HSE06 predicts that 3C-silicon carbide in F-43m (+2% biaxial strain in (111), no Poisson relaxation) has a calculated smallest direct gap of 5.647 eV. Experimentally, unstrained SiC (cubic, F-43m) has a smallest direct gap of 6.0 eV (300 K).
r2SCAN gives LaLuY2O6 in Pm (-2% uniaxial strain along [010]) a lattice constant a of 5.888 Å, a lattice constant b of 3.598 Å, a lattice constant c of 6.641 Å, a density of 6.940 g/cm³, a mean distance to the nearest neighbour of 2.265 Å and a shortest distance from O to its first shell of neighbours of 2.163 Å.
PBEsol predicts that MgZnO2 in P3m1 (biaxially strained by +0.5% in the (0001) plane) has a static dielectric constant of 7.7.
PBE predicts that Ni3SO6 in R3 (biaxially strained by +1.5% in the (0001) plane) (remark: not the ground state) has a net magnetic moment of 0.60 μB/atom.
PBEsol gives Y3In2Al3N8 in Cm (biaxially strained by -1.6% in the (001) plane) (remark: doubtful) a hole mass (harmonic mean over directions) of 0.674 m_e.
r2SCAN gives L12 La3In in Pm-3m a lattice constant a of 5.077 Å, a density of 6.745 g/cm³ and a mean distance to the nearest neighbour of 3.590 Å. In experiments on it, a = 5.07 Å (L1_2).
PBE predicts that a 2D sheet of PbBrI has a mean in-plane Young's modulus of the sheet of 14.01 N/m.
PBE gives Be2GaN2Cl in P-6m2 (remark: without LO-TO splitting) a highest zone-center phonon frequency of 782 cm-1.
PBE gives InB2AlN4 in P-4m2 a density of 4.971 g/cm³, a mean distance to the nearest neighbour of 1.745 Å, a lattice constant a of 2.880 Å, a lattice constant c of 8.840 Å and a mean distance from the B site to its 4 nearest neighbours of 1.666 Å.
LDA predicts that Si2GeO6 in C222 (biaxially strained by +1% in the (001) plane) has a calculated smallest direct gap of 4.650 eV.
PBEsol predicts that CoNi2CuAl4 in Pmmm (+1.5% strain along [001], no Poisson relaxation) has a density of states within about 0.2 eV of the Fermi level of 0.474 states/eV per atom.
PBE+D3 gives In2Al8P5Sb5 in Cm a hole mass (harmonic mean over directions) of 0.320 m_e.